Calculated properties

We ran r2SCAN on the (0001) surface of Sc2O2S (P63/mmc) (ending in O over Sc, from the bulk band edges) and found that its VBM depth below vacuum is 5.5 eV.
We ran HSE06 on the Al₂GaBiO₆(100) surface (C2/c) (terminated by AlO₂ over O, from the bulk band edges) and found that its VBM depth below vacuum is 7.5 eV.
When the (211) surface of KO3 (I4/mcm) (ending in O over 2 K, from the bulk band edges) is calculated with HSE06, the VBM depth below vacuum is 6.5 eV.
We ran HSE06 on the BiSiTe₃(101̄3) surface (P3̄1m) (terminated by Te over Te, a half-occupied layer of Si₂Te₂, Bi, Te and Te, from the bulk band edges) and found that its VBM depth below vacuum is 5.2 eV.
We ran r²SCAN+U on the barium nickel tetrafluoride(100) surface (Cmc2₁) (terminated by BaNiF₄ over BaNiF₄, from the bulk band edges) and found that its VBM depth below vacuum is 6.2 eV.
We ran HSE06 on the ErLaS₃(100) surface (P2₁/m) (terminated by S over Er (out of ErS), S (out of ErS) and LaS, from the bulk band edges) (remark: 4f levels left out) and found that its VBM depth below vacuum is 5.8 eV.
When the (010) surface of BiMnO(PO4) (P21/c) (ending in O over O, from the bulk band edges) is calculated with r²SCAN+U, the VBM depth below vacuum is 6.7 eV.
When the BiNiLa(111) surface (F4̄3m) (terminated by Bi over Ni, from the bulk band edges) is calculated with r2SCAN, the VBM depth below vacuum is 5.0 eV.
We ran HSE06 on the AlMnSi(101) surface (I4mm) (terminated by Al over Mn, from the bulk band edges) and found that its VBM depth below vacuum is 4.7 eV.
When the TlCs₂Br₅(101) surface (Pnma) (terminated by 2 Br over Cs, TlBr (out of CsTlBr), Cs (out of CsTlBr), Br and 2 Br, from the bulk band edges) is calculated with r²SCAN+rVV10, the VBM depth below vacuum is 5.8 eV.
We ran HSE06 on the strontium metaniobate(010) surface (C2/m) (terminated by SrNb₂O₆ over SrNb₂O₆, from the bulk band edges) and found that its VBM depth below vacuum is 7.8 eV.
When the tetragonal inverse spinel magnesium orthostannate(001) surface (terminated by a half-occupied layer of Mg over MgSnO₄, from the bulk band edges) is calculated with r2SCAN, the VBM depth below vacuum is 6.6 eV.
When the Ga₂InN₃(310) surface (Cmc2₁) (terminated by InGa₂N₂ over N, from the bulk band edges) is calculated with r2SCAN, the VBM depth below vacuum is 5.7 eV.
We ran r2SCAN on the ZrBa₄O₆(112̄0) surface (R3̄c) (terminated by 2 Ba over 2 O, from the bulk band edges) and found that its VBM depth below vacuum is 3.6 eV.
We ran r²SCAN+rVV10 on the zirconium trisulphide(130) surface (Cmcm) (terminated by S over S and ZrS, from the bulk band edges) and found that its VBM depth below vacuum is 5.9 eV.
We ran HSE06 on the In₂C₃N₆(101̄1) surface (R3̄c) (terminated by CN₂ over InN, from the bulk band edges) and found that its VBM depth below vacuum is 7.7 eV.
When the (101) surface of SrSc2O4 (Pnma) (ending in half a plane of O over Sc, from the bulk band edges) is calculated with r2SCAN, the VBM depth below vacuum is 6.2 eV.
We ran r2SCAN on the (001) surface of Ba4Mg(CN2)4F2 (P21/c) (ending in N over C, BaN (out of BaN2) and BaN2, from the bulk band edges) and found that its VBM depth below vacuum is 4.8 eV.
When the stibnite diantimony trisulfide(100) surface (Pnma) (terminated by S over Sb, from the bulk band edges) is calculated with r²SCAN+rVV10, the VBM depth below vacuum is 5.6 eV.
When the K₃BAs₂(111̄) surface (C2/c) (terminated by K over As, from the bulk band edges) is calculated with r²SCAN+rVV10, the VBM depth below vacuum is 3.2 eV.
When the BeCdTe₂(101) surface (I4̄2d) (terminated by a half-occupied layer of Te over Cd, from the bulk band edges) is calculated with HSE06, the VBM depth below vacuum is 5.2 eV.
We ran r²SCAN+U on the CoBa₂O₄(100) surface (Pnma) (terminated by O (out of BaO) over Ba (out of BaO) and Ba, from the bulk band edges) and found that its VBM depth below vacuum is 3.9 eV.
When the MoLaBa₂O₆(111̄) surface (C2/m) (terminated by O over Ba, from the bulk band edges) is calculated with r²SCAN+U, the VBM depth below vacuum is 2.5 eV.
When the Ag₂VO₆As(001) surface (P1̄) (terminated by a half-occupied layer of O over Ag, from the bulk band edges) is calculated with HSE06, the VBM depth below vacuum is 7.6 eV.